DFT results

Formula, Space group, Theory, Longitudinal speed of sound in a polycrystal [km/s], Transverse speed of sound in a polycrystal [km/s], Elastic Debye temperature [K]
Ru2AlGa, P4/mmm, DFT (PBEsol), 6.314, 3.433, 481.7